Calculated properties

HISS predicts that an N dangling bond (backed by two Si) with added F near the interface of Si3N4 on the polar faces of GaN (2.5 Å into the amorphous Si3N4 from interface 2, the N face, (000-1), of GaN against Si3N4) (remark: one site in one model; the glass itself may hold the carrier; a lower structure may be missing; the passivant doesn't stay bonded at the defect; the defect moves or rebonds away from this site; the same calculation in HSE06 missed its lab check) has a defect transition level (+2/+1) above EV of GaN of 0.96 eV. DFT-HSE06 predicts that Sc on Sb's site in BiSbTe3 (space group P2/m) (an ordered alloy) has a dNN(Sc–Te) at q = 0 of 2.96 Å and an off-centre displacement of the Sc atom at charge 0 of 0.18 Å. rev-vdW-DF2 gives a 6-layer stack of WS₂ in AbA BcB CaC AbA CaC BcB stacking (sites lettered from the bottom, anions in capitals) (remark: not checked against measurements) a ΔV (electrostatic potential averaged over atomic sites, layer 2 − layer 1, counted from the bottom) of -52.2 mV, a ΔV (electrostatic potential averaged over atomic sites, layer 3 − layer 2, counted from the bottom) of -61.0 mV, a ΔV (electrostatic potential averaged over atomic sites, layer 4 − layer 3, counted from the bottom) of -60.2 mV, a ΔV (electrostatic potential averaged over atomic sites, layer 5 − layer 4, counted from the bottom) of 60.1 mV and a ΔV (electrostatic potential averaged over atomic sites, layer 6 − layer 5, counted from the bottom) of 52.2 mV. harmonic transition-state theory on RPBE//rev-vdW-DF2 gives the TaI₅* + H* → TaI₄* + HI* step on Si-terminated TaSi₂(101̄2) bearing a H precoverage of 13.8 atoms per nm² (1.53 nm² cell) (remark: the surface itself rearranges; the layer rearranges into a higher form than its reference, and a lower one may exist; only an estimate, as no saddle converged; may be too fast, as any rise to the separated fragments isn't counted) a log10 of the forward rate constant in s⁻¹ at 200 °C, per site at unit coverages of -8.5, a log10 of the forward rate constant in s⁻¹ at 300 °C, per site at unit coverages of -4.8 and a log10 of the forward rate constant in s⁻¹ at 400 °C, per site at unit coverages of -2.2. DFT-HSE06 gives a Ti atom occupying a Si lattice site next to a C antisite on the Si site in 4H-SiC (4H polytype, charge -1, spin 1/2, on the quasi-cubic site of Si and the quasi-cubic site of Si, about C1 symmetry, nucleus: C with 3 Si at 1.84 to 1.85 Å and 1 Ti at 2.10 Å, 2.1 Å from the atom with the most spin) a smallest-magnitude principal component of the carbon-13 HFC tensor of -9.58 MHz, a ¹³C hyperfine principal value A2 (intermediate in magnitude) of -11.4 MHz, an A(¹³C) principal value (largest in magnitude) of -12.4 MHz and a core-polarization correction to the ¹³C Fermi-contact hyperfine coupling of 1.42 MHz. r2SCAN+rVV10 predicts that the etch step (*Ge)3GeF + MeOH(g) → (*Ge)3Ge(OCH3) + HF(g) (MeOH replacing F) on Ge(111) covered by 1 ML F (one per top Ge atom) (1.25 nm² cell) has a zero-point correction to the activation barrier from the adsorbed state of -0.03 eV, a zero-point correction to the apparent activation barrier, measured from the separated reactants of 0.05 eV, a ZPE correction to E_ads before reaction of 0.08 eV and a change in zero-point energy from the separated reactants to the separated products of -0.06 eV. rev-vdW-DF2 gives the reaction acac* → CH3CCHC(CH3)O* + O* on Co/Si-terminated CoSi2(110) (acac: acetylacetonate) a breaking C-O bond distance at the TS of 1.78 Å, a transition-state imaginary-mode wavenumber with immobile slab atoms, sign dropped of 384 cm^-1, a q_Bader(ads) at the TS of -2.72 e and an E_ZPE(TS) − E_ZPE(IS) of -0.08 eV. HSE06 at r2SCAN's lattice predicts that substitutional S next to substitutional S in C (space group No. 227) (charge +2, C3v symmetry) has an avg. S–C separation (3 C neighbours, S of the defect nearer to its closest C) of 1.657 Å and a mean S–C distance over 3 neighbors of the defect S with the longer nearest-C distance of 1.676 Å. rev-vdW-DF2//r2SCAN+rVV10 predicts that CF₄ adsorbed on the clean β-Si₃N₄(0001) surface (coverage 0.67 per nm², intact) (remark: not checked against measurements; the surface is metastable, as it has a lower form; at best metastable, as a reacted form is lower in r2SCAN+rVV10) has a binding energy to the surface (negative if bound) of -0.23 eV. rev-vdW-DF2 predicts that an adlayer of MoO3 on Mo(321) (1.11 nm² cell) has a work function at a coverage of 8.1 per nm² of 5.88 eV and a mean Bader partial charge summed over each adsorbate, at 8.1 adsorbates per square nanometer of -0.99 e. DFT-PBEsol predicts that orthorhombic antipolar Hf₀.₂₅Zr₀.₇₅O₂ (space group No. 61, Pbca) containing gallium on 6.25% of its cation sites and charge-balancing oxygen vacancies on 1.56% of its O sites (stress-free, one quasi-random Zr23Hf7Ga2O63 cell) (remark: not checked against measurements) has a minimum pseudocubic lattice parameter of 5.007 Å, a second-longest pseudocubic lattice parameter of 5.066 Å and a largest of the three pseudocubic cell lengths of 5.221 Å. DD-PBE0 on HSE06 geometries predicts that Y on Al's site next to Y on Al's site in α-Al2O3 (space group R-3c) (charge +1, spin 1/2, about C1 symmetry, nucleus: Al with 6 O at 1.80 to 2.01 Å, 1.97 Å from the atom with the most spin) (remark: the isotropic part lacks core polarization) has an isotropic hyperfine parameter a for ²⁷Al of -17.2 MHz and a ²⁷Al dipolar hyperfine coupling b (A∥ = a_iso + 2b) of -0.50 MHz. DFT-r2SCAN predicts that ZrN (space group No. 225) (in tension along [111], other stresses relaxed) (remark: past the first instability in r2SCAN) has a shortest interatomic distance d(Zr–N) at the highest stress for pairs that were neighbours before straining of 2.6 Å and a longest Zr-N distance at maximum stress among pairs that are neighbours in the undeformed lattice of 2.60 Å. r2SCAN+rVV10 predicts that a 5-atom Bi cluster on hydroxylated monoclinic HfO2(-111), with 2.3 terminal OH and 2.3 bridging OH per nm² (lowest heaped or upright form) has a r_min(Bi-Bi) within the cluster of 2.96 Å, a d_min(H_surf) of 2.93 Å, a Bader charge transfer from the cluster to the support (positive when the cluster loses electrons) of 0.20 e, a total Hirshfeld spin moment of the cluster of 0.7 μ_B and a cluster/support interaction energy with the isolated cluster kept at its adsorbed geometry (positive for attraction) of 1.26 eV. HSE06 ΔSCF on r2SCAN+rVV10 geometries predicts that a surface N atom (bonded to 3 H and Ga; donating an H bond to F, donating an H bond to N; 0.1 Å above the adsorbate-free surface's top heavy atom) beside reacted HF (split into F (with no bond to the surface) and H (on N)) on (NH₂ + H)/GaN(101̄0) (one Ga-NH₂ bond per top Ga, one N-H bond per top N) (coverage 1.01 per nm²) (remark: its lab check passed, but had no case like this; other products may be lower) has an EB(N 1s) (adsorbate-free surface E_vac = 0, calibrated to one experimental line) of 403.96 eV and a N 1s core-level shift with respect to the substrate line of 2.77 eV. r2SCAN+rVV10//rev-vdW-DF2 gives layer of Cl adatoms on the (100) surface of Rh (1.16 nm² cell) (remark: at best metastable in rev-vdW-DF2; lies above a mixture of thinner and denser layers in rev-vdW-DF2) a mean reaction energy per adsorbate for forming the adlayer from Cl₂(g), at 12.0 nm⁻² of -1.52 eV. B3LYP-D4/C-PCM predicts that the aqueous oxidation of the Si-H bond of SiH(GeH3)2-H (a cluster model of SiGe) by peracetic acid with HF (3 further explicit waters, etchant at 1 mol/L, its parts already together, one-step oxidation) (remark: this method missed its lab check) has a Gibbs free energy rise ΔG (25 °C, between the two barrier-defining points of ωB97M-V) of 120.2 kJ mol⁻¹. r2SCAN on HSE06 geometries gives interstitial N in c-In₂O₃ (charge +2, spin 1/2, about C1 symmetry, nucleus: O with 1 N at 1.34 Å and 2 In at 2.27 to 2.32 Å, 1.34 Å from the atom with the most spin) a ¹⁷O quadrupole coupling constant of -11.2 MHz and a local spin population from Voronoi analysis of 0.155 electrons. ωB97M-V/SMD//B3LYP-D4 predicts that the aqueous cleavage of the Si-O bond of Si(OH)2F-OH by water (3 further explicit waters, in pure water, an alternative to the lowest path found, associative path) (remark: this method missed its lab check; a structure keeps a stray imaginary mode) has a Gibbs energy of activation at 25 °C taken as the largest increase from the reactants or any preceding minimum of 61.0 kJ mol⁻¹. B3LYP-D4/C-PCM predicts that the first transition state in the aqueous cleavage of the Si-C bond of Si(OH)2F-CH2SiH3 (a cluster model of SiC or SiCO) by water (helped by ethylenediamine) (3 further explicit waters, etchant at 1 mol/L, associative path; at this point: Si-O forms and 2 H transfers) has a r(Si–C_leaving) of 1.871 Å, a magnitude of the imaginary wavenumber of 32 cm^-1, a r(Si–O, forming) of 2.042 Å and an attack angle relative to the bond to the leaving group of 89 degrees. ωB97M-V/SMD//B3LYP-D4 predicts that Ga–N bond cleavage in Ga(OH)F(H₂O)-NHGa(OH)₂(H₂O) (a cluster model of GaN) by HF together with H₃O⁺ in aqueous solution (3 further explicit waters, etchant at 1 mol/L, its parts already together, a path on which the metal first binds the new group) (remark: this method missed its lab check; the metal has fewer neighbors than in many solids, so may react far more easily than its film; the metal may hold too few waters; ωB97M-V's barriers on metals are below measured ones; forms with a further bridge, which can be much lower, were left out) has a Gibbs energy of activation at 25 °C taken as the largest increase from the reactants or any preceding minimum of 73.1 kJ mol⁻¹ and a log10 k (Eyring, per bond, k in s⁻¹, 25 °C, 1 M preassociated etchant) of 0.0. LAK on r2SCAN geometries gives a Ga atom (bonded to 4 O; 2.94 Å from the defect) at an O vacancy (charge 0; the missing O was bonded to 2 Ga and 1 Zn; nearest metals Ga at 1.5 Å, Ga at 1.5 Å, Zn at 2.3 Å, Ga at 2.9 Å and Ga at 3.3 Å) in amorphous oxide of Ga and Zn in the atomic ratio 2:1 (remark: such values missed their lab check; a learned potential made the glass; the sign means little, as η is near 1) a nuclear quadrupole coupling constant C_Q of ⁷¹Ga of -17.6 MHz. harmonic transition-state theory on r2SCAN+rVV10//rev-vdW-DF2 gives the reaction Al(CH3)2Cl* → Al(CH3)Cl* + CH3* on Al-terminated RuAl(100) precovered with 14.9 Al per nm² (1.07 nm² cell) (remark: the same calculation in rev-vdW-DF2 missed its lab check on clean surfaces' barriers; the barrier may be too high, as the path starts above the reactants' lowest state; the layer is metastable; no saddle was found on the path; may be too fast, as any rise to the separated fragments isn't counted) a log10 of the forward rate coefficient in s⁻¹ at 200 °C of 10.1, a log10 of the forward rate coefficient in s⁻¹ at 300 °C of 10.6, a log10 of the forward rate coefficient in s⁻¹ at 400 °C of 11.1 and a log10 γ at 300 °C, γ = reaction probability per gas-surface collision of 0.0. transition-state theory with Eckart tunneling on CCSD(T)//ωB97X-D3(BJ) gives the gas-phase formation of SiH₂ClOC(CH₃)(O) and HCl from SiH₂Cl₂ and CH₃C(O)OH by protonolysis (remark: the same calculation in ωB97M-V missed its lab check on rates) a log10(k∞/cm³ molecule⁻¹ s⁻¹) at 100 °C of -23.3, a log10(k∞/cm³ molecule⁻¹ s⁻¹) at 200 °C of -21.6, a log10(k∞/cm³ molecule⁻¹ s⁻¹) at 300 °C of -20.4 and a log10(k∞/cm³ molecule⁻¹ s⁻¹) at 400 °C of -19.6.